[HISS] V4S2Te3Se3 (space group Pm): computed band gap = 0.00 eV
[DFT-PBEsol] TaNiGa (space group P-62m), on the lattice of ZrNiGa: density of states within about 0.2 eV of the Fermi level = 0.931 states/eV per atom